DFT results

Task: estimate the r2SCAN + Landauer transport result for the F-decorated bcc Mo Σ11(332)[1-10] symmetric tilt GB (at interstitial sites, 1.07 atoms nm⁻² of solute) (remark: this method missed its lab check on pure metals' clean boundaries; may not be converged).
Answer: specific resistance added to the clean boundary's 0.017 fΩ m², specific resistance 0.931 fΩ m², mean electron reflection probability 52.8 % and Landauer conductance per area 0.5677 ×10¹⁵ S/m²

Task: estimate the PBEsol + SOC + Landauer transport result for the B impurity in a Σ7 [-111](321) symmetric tilt boundary of BCC W (at interstitial sites, 2.66 atoms nm⁻² of solute) (remark: the same calculation in r2SCAN missed its lab check on pure metals' clean boundaries; the solute changed the boundary's structure; may not be converged).
Answer: specific resistance added to the clean boundary's 0.19 fΩ m², specific resistance 1.47 fΩ m², mean electron reflection probability 53.3 % and Landauer conductance per area 0.3626 ×10¹⁵ S/m²

Task: estimate the r2SCAN + Landauer transport result for Mg at the Σ5 (210)[001] symmetric tilt grain boundary in fcc Cu (on Cu sites, solute coverage 3.5 atoms/nm²) (remark: this method missed its lab check on pure metals' clean boundaries; may not be converged).
Answer: specific resistance added to the clean boundary's 0.043 fΩ m², specific resistance 0.184 fΩ m², mean electron reflection probability 17.5 % and Landauer conductance per area 0.9543 ×10¹⁵ S/m²

Q: What does PBEsol + Landauer transport give for Co on the Al site at the Σ3 (112)[1-10] symmetric tilt grain boundary of CsCl-type RuAl (solute coverage 2.29 atoms/nm²) (remark: the same calculation in r2SCAN missed its lab check on pure metals' clean boundaries; what a magnetic solute adds depends strongly on the functional; the functionals differ on the solute's moment; may not be converged)?
A: The specific resistance added to the clean boundary's is 0.433 fΩ m², the specific resistance is 1.05 fΩ m², the mean electron reflection probability is 59.1 % and the Landauer conductance per area is 0.5598 ×10¹⁵ S/m².

Task: estimate the PBEsol + Landauer transport result for Cu on the Ni site at the Σ3 (111)[1-10] symmetric tilt grain boundary of CsCl-type NiAl (solute coverage 1.76 atoms/nm²) (remark: the same calculation in r2SCAN missed its lab check on pure metals' clean boundaries; may not be converged).
Answer: specific resistance added to the clean boundary's 0.013 fΩ m², specific resistance 0.692 fΩ m², mean electron reflection probability 42.9 % and Landauer conductance per area 0.6193 ×10¹⁵ S/m²

Task: estimate the PBEsol + Landauer transport result for interstitial O at the asymmetric 22° grain boundary (10 -9 -1 7)/(5 -11 6 7) in hcp Ru (site ranked 11 of 136 from the most stable by a learned potential, 0.84 solute atoms per nm²) (remark: the same calculation in r2SCAN missed its lab check on pure metals' clean boundaries; the solute changed the boundary's structure).
Answer: specific resistance added to the clean boundary's 0.007 fΩ m², specific resistance 0.675 fΩ m², mean electron reflection probability (incident from the (10 -9 -1 7) grain) 51.0 %, mean electron reflection probability (incident from the (5 -11 6 7) grain) 52.2 % and Landauer conductance per area 0.7650 ×10¹⁵ S/m²

Q: What does LAK + Landauer transport give for an interstitial carbon impurity at the (111) twin plane of NiSi (MnP prototype) (solute coverage 2.63 atoms/nm²) (remark: the same calculation in r2SCAN missed its lab check on pure metals' clean boundaries; the functionals differ widely on the added resistance; may not be converged)?
A: The specific resistance added to the clean boundary's is -0.17 fΩ m², the specific resistance is 1.45 fΩ m², the mean electron reflection probability is 46.9 % and the Landauer conductance per area is 0.3224 ×10¹⁵ S/m².

Task: estimate the LAK + Landauer transport result for interstitial O at an asymmetric Σ75 (3 -4 0)/(2 -11 10) GB in fcc Rh, 52.2° (site ranked 2 of 164 by stability with a machine-learned interatomic potential (1 = most stable), 0.92 solute atoms/nm²) (remark: the same calculation in r2SCAN missed its lab check on pure metals' clean boundaries; the solute changed the boundary's structure).
Answer: specific resistance added to the clean boundary's 0.014 fΩ m², specific resistance 0.416 fΩ m², mean electron reflection probability (incident from the (3 -4 0) grain) 49.6 %, mean electron reflection probability (incident from the (2 -11 10) grain) 49.2 % and Landauer conductance per area 1.186 ×10¹⁵ S/m²

Task: estimate the LAK + Landauer transport result for interstitial N at the (113) twin boundary in C54 TiSi2 (1.4 solute atoms per nm², with a the shortest axis and c the longest) (remark: the same calculation in r2SCAN missed its lab check on pure metals' clean boundaries; may not be converged).
Answer: specific resistance added to the clean boundary's 0.2 fΩ m², specific resistance 1.86 fΩ m², mean electron reflection probability 52.9 % and Landauer conductance per area 0.2845 ×10¹⁵ S/m²

Q: What does PBEsol + Landauer transport give for Ta substituting for Al at the Σ5 (210)[001] symmetric tilt grain boundary in L12 Al3Sc (0.89 solute atoms per nm²) (remark: the same calculation in r2SCAN missed its lab check on pure metals' clean boundaries; may not be converged)?
A: The specific resistance added to the clean boundary's is 0.6 fΩ m², the specific resistance is 2.08 fΩ m², the mean electron reflection probability is 54.6 % and the Landauer conductance per area is 0.2629 ×10¹⁵ S/m².

Task: estimate the PBEsol + Landauer transport result for H at the Σ5 (310)[001] symmetric tilt grain boundary in fcc Ir (at interstitial sites, 4.28 atoms nm⁻² of solute) (remark: the same calculation in r2SCAN missed its lab check on pure metals' clean boundaries; may not be converged).
Answer: specific resistance added to the clean boundary's 0.007 fΩ m², specific resistance 0.791 fΩ m², mean electron reflection probability 61.9 % and Landauer conductance per area 0.7829 ×10¹⁵ S/m²

Q: What does PBEsol + Landauer transport give for Al substituting for Si at the Σ5 (310)[001] symmetric tilt grain boundary in fluorite CoSi2 (solute coverage 1.12 atoms/nm²) (remark: the same calculation in r2SCAN missed its lab check on pure metals' clean boundaries; a lower structure may exist; may not be converged)?
A: The specific resistance added to the clean boundary's is 0 fΩ m², the specific resistance is 2.23 fΩ m², the mean electron reflection probability is 64.3 % and the Landauer conductance per area is 0.2886 ×10¹⁵ S/m².